DFT results

At the r2SCAN-D4/SMD//B3LYP-D4 level, the aqueous oxidation of the Si-Si bond of SiF3-SiH3 (a cluster model of silicon) by peracetic acid with HF (3 further explicit waters, etchant at 1 mol/L, its parts already together, multistep oxidation) (remark: this method missed its lab check) shows a complexation free energy at 25 °C (reactant complex minus separated reactants) of 21.6 kJ/mol, a Gibbs free energy of the first transition state (Si-O bond formation and 3 H transfers) relative to the separated reactants at 25 °C of 21.6 kJ/mol, a free energy ΔG of the reaction intermediate referenced to infinitely separated reactants (adduct, 25 °C) of 11.9 kJ/mol, a Gibbs free energy of TS2 (Si–O bond formation, Si–Si and O–O bond cleavage) relative to the separated reactants at 25 °C of 10.7 kJ/mol and a G(product complex) − G(separated reactants) at 25 °C of -537.0 kJ/mol.
According to HSE06, the S–C complex (S_N–C_N) in 2H-AlN (in its lowest form at each charge) (remark: the pair may not be bound; not checked against measurements) has a min eig(Pij), elastic dipole tensor, q = +2, EF − E_VBM = 0 (positive for expansion) of 4.5 eV, a P2 (principal elastic dipole components ordered P1 ≤ P2 ≤ P3, positive = expansive), q = +2, EF = E_VBM of 17.8 eV and a maximum principal elastic dipole, charge +2, EF − E_VBM = 0 (positive for expansion) of 31.4 eV.
At the RPBE//rev-vdW-DF2 level, the SiHCl3* → SiCl3* + H* step on PtSi(011) with Si termination, axes b < a < c, and 5.1 F per nm² preadsorbed (1.58 nm² cell) shows a transition-state level on the energy profile, with the gas-phase reactant as zero of 1.59 eV.
At the collision-limit rate theory on PBE0-D3(BJ)//ωB97X-D3(BJ) level, the gas-phase ligand exchange NbH3F2 + BH3 → NbH4F + BH2F (remark: not checked against measurements; no saddle was found, and the real rate may be far lower; one step's saddle wasn't found in DFT; the pair may be trapped as a complex) shows a log10 of an upper limit on the rate constant (cm³ molecule⁻¹ s⁻¹) at 100 °C in the high-pressure limit of -19.2, a log10 of an upper limit on the rate constant (cm³ molecule⁻¹ s⁻¹) at 200 °C in the high-pressure limit of -16.8, a log10 of an upper limit on the rate constant (cm³ molecule⁻¹ s⁻¹) at 300 °C in the high-pressure limit of -15.2 and a log10 of an upper limit on the rate constant (cm³ molecule⁻¹ s⁻¹) at 400 °C in the high-pressure limit of -14.1.
At the PBEsol on HSE06 geometries level, Mg incorporated on the Al sublattice in theta-Al2O3 (charge 0, spin 1/2, on the Al site with 6 O at a mean 1.93 Å, about C1 symmetry, nucleus: O with 3 Al at 1.76 to 1.90 Å, 2.94 Å from the atom with the most spin) (remark: HSE06, which gave the structure, may spread the hole too far) shows a ¹⁷O A_iso of -4.63 MHz, a ¹⁷O anisotropic hfi parameter (A∥ − a)/2 of -8.45 MHz, a ¹⁷O quadrupole coupling constant of 1.95 MHz and a Voronoi spin population of the atom of 0.053 electrons.
At the PBEsol on r2SCAN geometries level, interstitial Co in a-SiOₓ with stoichiometry parameter x = 1.75 (charge +1, Fermi level at mid-gap, mean over cells' lowest sites) (remark: not checked against measurements; the glass is a bond-switching model) shows a dissolution energy relative to bulk Co of 4.07 eV and an E_sol (ref. free Co atom) of -1.75 eV.
At the HSE06 level, Na-In co-doped wurtzite ZnO with 25% Na and 25% In on the cation sites (stress-free, one quasi-random Zn24Na12In12O48 cell, single domain) (remark: the same calculation in r2SCAN+rVV10 missed its lab check; uncertain, as one strain is very soft; functionals disagree widely) shows a piezoelectric charge coefficient (d33) of 38.7 pm/V.
According to r2SCAN on HSE06 geometries, the C–C complex (C_Si–C_Si) in 4H-SiC (P63mc) (4H polytype, charge +1, spin 1/2, on the quasi-cubic site of Si and the quasi-cubic site of Si, about C1 symmetry, nucleus: Si with 4 C at 1.87 to 1.90 Å, 1.9 Å from the atom with the most spin) (remark: the isotropic part lacks core polarization) has a ²⁹Si isotropic hyperfine coupling constant of 34.6 MHz and an axial component b of the ²⁹Si hyperfine tensor (A∥ = a + 2b) of 0.80 MHz.
According to r²SCAN, an O atom (bonded to 2 In and 2 Zn; 3.75 Å from the defect) at interstitial H (charge -1; as a hydroxyl; nearest metals Ga at 2.3 Å, Zn at 2.4 Å, Zn at 2.7 Å, In at 2.8 Å and Ga at 2.8 Å) in amorphous indium gallium zinc oxide with an atomic ratio of In:Ga:Zn = 1:3:2 (remark: not checked against measurements; a learned potential made the glass; metals trap two of the electrons, and in HSE06 such forms are almost never as stable as charge +1; includes a lasting rearrangement of the glass; without the cell's charged background, about 0.2 eV higher per unit of positive charge; with the core hole its sign may differ) has an initial-state chemical shift of the O 1s binding energy from its mean in the defect-free film of -0.35 eV and a ΔEB(O 1s, initial state) with respect to the same site in the defect-free cell of 0.18 eV.
According to harmonic transition-state theory on RPBE//rev-vdW-DF2, the reaction HCHO* → CH2* + O* on Ir(111) precovered with 3.1 acac per nm² (1.61 nm² cell, acac: acetylacetonate) (remark: the layer rearranges into a higher form than its reference, and a lower one may exist; the layer has a lower arrangement that the search missed; the barrier may be too high, as the path starts above the reactants' lowest state; the search may have missed a lower arrangement of the layer; the reactant is unbound in this method, so this means little) has a base-10 logarithm of the forward reaction rate constant in s⁻¹ at 200 °C of -6.5, a base-10 logarithm of the forward reaction rate constant in s⁻¹ at 300 °C of -3.1 and a base-10 logarithm of the forward reaction rate constant in s⁻¹ at 400 °C of -0.7.
At the r²SCAN level, a Zn atom (bonded to 4 O; 3.66 Å from the defect) at an O vacancy (charge 0; the missing O was bonded to 1 Ga and 3 Zn; nearest metals Ga at 1.5 Å, Zn at 1.6 Å, Zn at 2.7 Å, Zn at 2.8 Å and Zn at 3.1 Å) in non-crystalline Ga-Zn oxide of metal composition Ga:Zn = 1:5 (remark: not checked against measurements; a learned potential made the glass; with the core hole its sign may differ) shows an initial-state chemical shift of the Zn 1s binding energy from its mean in the defect-free film of -0.23 eV and a ΔEB(Zn 1s, initial state) with respect to the same site in the defect-free cell of -0.11 eV.
At the HSE06 level, O interstitial defect in amorphous In2O3 (at a site where it rests at charge 0 as a peroxide ion, with O bonded to In at 2.17 Å, In at 2.46 Å, In at 2.46 Å, and O bonded to In at 2.12 Å, In at 2.22 Å) (remark: a learned potential made the glass; not checked against measurements, and a related check on crystals missed; a single hole may be bound too weakly; one site in one model; may include the glass's own relaxation; includes a lasting rearrangement of the glass) shows a trap depth Ec − Et (-/0) of 0.43 eV and a trap level Et − Ev (-/0) of 1.60 eV.
At the r²SCAN level, an ordered alloy with ruthenium at a site fraction x = 1/16 on the tungsten sublattice of W (Im-3m) (neutral W15Ru cell of symmetry Pm-3m, in tension along [100], other stresses relaxed) shows a true axial stress σt under 13.4% tensile strain of 28.5 GPa, a true axial stress σt under 15% tensile strain of 28.1 GPa and a true axial stress σt under 17.5% tensile strain of 25.4 GPa.
According to r2SCAN+rVV10, the reaction Ge-Ge + CH3OH → Ge-OCH3 + H-Ge of one molecule with one Ge-Ge bond in amorphous-phase GeSe (at one 2.47 Å bond picked as typical, with the attacked Ge bonded to 2 Se and 2 Ge, and the leaving Ge to 2 Se and 2 Ge at angles of 91°, 102° and 151° to the bond, with the molecule beside it, before it reacts) (remark: a learned potential made the glass) has a r(Ge_attacked···Ge_leaving) of 2.47 Å, a distance between the attacked Ge and the O of the molecule of 6.00 Å, a distance of the transferred hydrogen atom from the molecule's oxygen atom of 0.99 Å and a d(Ge_leaving–H_transferred) of 6.63 Å.
According to r²SCAN, an In atom (bonded to 5 O; 3.94 Å from the defect) at an O vacancy with one H 2.7 Å away (charge -1; as H on metal; the missing O was bonded to 3 In; the metals nearest to the vacant site are Ga at 1.6 Å, In at 2.1 Å, In at 2.1 Å, In at 2.2 Å and In at 3.9 Å) in amorphous In-Ga-Zn oxide (In:Ga:Zn = 10:1:1) (remark: not checked against measurements; a learned potential made the glass; it may ionize in a larger cell; metals trap two of the electrons, and in HSE06 such forms are almost never as stable as charge +1; without the cell's charged background, about 0.2 eV higher per unit of positive charge; with the core hole its sign may differ) has an initial-state chemical shift of the In 1s binding energy from its mean in the defect-free film of 0.30 eV and a ΔEB(In 1s, initial state) with respect to the same site in the defect-free cell of -0.13 eV.
According to ωB97M-V//r2SCAN+rVV10, the reaction Hf* + 4 Cl* + 4 CH3SH(g) → Hf vacancy + Hf(SCH3)4(g) + 4 HCl(g) at a top Hf atom (originally bonded to 4 O and 3 Cl) on Cl-terminated m-HfO2(-111) (9.2 Cl nm⁻²) (1.31 nm² cell) (remark: r2SCAN+rVV10 missed its lab check on which materials etch; includes the strain of a crowded layer; may include a rearrangement of the surface) has an energy of the overall reaction per atom removed of 4.72 eV.
According to r²SCAN, Pt diffusion via vacancies in RhSi (Pnma) (on Rh's site, paired with a vacancy of Rh, axes b < a < c) (remark: not checked against measurements) has an impurity–vacancy binding energy (positive if attractive) of 0.18 eV.
According to LDA, perovskite CaTiO3 with 1 Sc substituting for Ti and 1 H interstitial per 8 formula units (lowest arrangement found, stress-free, space group P1, pseudocubic axes a ≤ b ≤ c, single domain at 0 K and fixed strain) (remark: the same calculation in r2SCAN+rVV10 missed its lab check; the cell is polar, so this may be a frozen ferroelectric's response; r2SCAN+rVV10 overestimates undoped CaTiO3's permittivity) has a large-signal permittivity along b over ±1 MV/cm of 85.4, a ΔPb from 0 to 1 MV/cm (E ∥ b) of 7.47 μC/cm2 and a volumetric capacitive energy density at 1 MV cm⁻¹ along b of 3.39 J/cm³.
According to harmonic transition-state theory on r2SCAN+rVV10//rev-vdW-DF2, the reaction Sc(Me-amd)Cp2* → Sc(Me-amd)(Cp)* + (Cp)* on Al/Sc-terminated Al3Sc(111) (Me-amd: N,N'-dimethylacetamidinate) (remark: the same calculation in rev-vdW-DF2 missed its lab check on barriers; no saddle, as the path falls straight to the products) has a base-10 logarithm of the forward reaction rate constant in s⁻¹ at 200 °C of 9.4, a base-10 logarithm of the forward reaction rate constant in s⁻¹ at 300 °C of 9.6, a base-10 logarithm of the forward reaction rate constant in s⁻¹ at 400 °C of 9.7, a log₁₀(k_−1/s⁻¹), reverse step, per site with θ = 1 for each reacting adsorbate, T = 300 °C of -0.3 and a log10 of the reaction probability per gas-surface collision at 300 °C of 0.0.
According to HSE06 + a hydrogenic model with r2SCAN's band mass, Si incorporated on the N sublattice in hexagonal InN (remark: an unsure finite-size correction; this method missed its lab check) has a trap level Et − Ev (2+/3+) of 0.63 eV, a trap depth Ec − Et (2+/3+) of 0.05 eV, a trap level Et − Ev (+/2+) of 0.66 eV, a trap depth Ec − Et (+/2+) of 0.02 eV, a trap level Et − Ev (0/+) of 0.68 eV and a trap depth Ec − Et (0/+) of 0.00 eV.
According to PBEsol ΔSCF on r2SCAN geometries, an O atom (bonded to 2 Hf at 2.01 to 2.63 Å, 1 Zr at 2.13 Å and 1 La at 2.26 Å; bonded to the added La; 4.0 Å into the orthorhombic Hf0.5Zr0.5O2 from the electrode's outer plane that the polarization points away from) at La on Zr's site (2.9 Å into the orthorhombic Hf0.5Zr0.5O2 from the electrode's outer plane that the polarization points away from) in a stack of orthorhombic Hf0.5Zr0.5O2 between TiN(111) electrodes with 5.6 more O per nm² (remark: atoms' shifts narrowly missed their lab check; one small model of the interface; the oxide has a head-to-head domain wall; the oxide's binding energies are probably too high) has a Fermi-level-referenced O 1s binding energy (calibrated with one measured line) of 531.14 eV.
According to transition-state theory with Eckart tunneling on PW6B95-D3(BJ)//ωB97X-D3(BJ), the gas-phase abstraction SiH(N(CH3)2)3 + H → SiH(N(CH2)(CH3))(N(CH3)2)2 + H2 has a log10 k at 100 °C (high-pressure limit, k in cm³ molecule⁻¹ s⁻¹) of -10.9, a log10 k at 200 °C (high-pressure limit, k in cm³ molecule⁻¹ s⁻¹) of -10.7, a log10 k at 300 °C (high-pressure limit, k in cm³ molecule⁻¹ s⁻¹) of -10.6 and a log10 k at 400 °C (high-pressure limit, k in cm³ molecule⁻¹ s⁻¹) of -10.5.
According to LAK on r2SCAN geometries, O-doped GaP (F-43m, 7.7×10²⁰ cm⁻³, 3.12% of P sites substituted) (periodic array of neutral dopants, at the undoped r2SCAN lattice, no spin-orbit coupling) (remark: not checked against measurements) has a calculated mean energy of the in-gap impurity band above the valence band maximum of 1.58 eV, a calculated lower edge of the impurity band (IB) in the bandgap relative to EV of 1.15 eV, a calculated upper edge of the in-gap impurity band relative to the VBM of 1.69 eV, an occupied fraction of the impurity-derived gap states of 50 %, an O contribution to the impurity band in the band gap of 8 % and an in-gap IB weight on the NN atoms of O of 39 %.
At the rev-vdW-DF2 level, the band of the bend of CH bonded to two C and Ru (mixed with the bend of CH bonded to two C; the 2nd highest in wavenumber of 6 such; one mode per cell) at the reacting site before the step C5H5* + H* → CpH (earlier: CpH dissociates at a bond to H) on clean Ru(0001) surface (1.0 nm² cell) (remark: not checked against measurements) shows an IR band intensity per simulation cell (electric field along the surface normal) of 0.0 km/mol.